Calculated properties

r2SCAN meta-GGA gives Ti2Ga (space group Cmcm) (+4.5% shear strain between [001] and [100]) a mean distance to the nearest neighbour of 2.712 Å, a shortest distance from Ti to its first shell of neighbours of 2.705 Å and a longest distance from Ti to its first shell of neighbours of 3.035 Å.

r2SCAN meta-GGA gives Sr₃LiPd₃ (space group Cmcm, orthorhombic) ([010], [100] shear strain component = +1.8%) a mean distance to the nearest neighbour of 2.873 Å, a shortest distance from Sr to its first shell of neighbours of 3.086 Å and a longest distance from Sr to its first shell of neighbours of 3.940 Å.

r2SCAN meta-GGA gives ScP (space group P6̄m2, hexagonal) (uniaxially strained by +3% along [112̄0], zero transverse strain) a mean distance to the nearest neighbour of 2.715 Å, a shortest distance from P to its first shell of neighbours of 2.715 Å and a longest distance from P to its first shell of neighbours of 2.737 Å.

r2SCAN meta-GGA gives Ir₂CoPdSi₂ (space group P3m1, trigonal) (ε_biax = -3% in the (0001) plane, all other strains zero) a mean distance to the nearest neighbour of 2.378 Å, a shortest distance from Co to its first shell of neighbours of 2.273 Å and a longest distance from Co to its first shell of neighbours of 2.837 Å.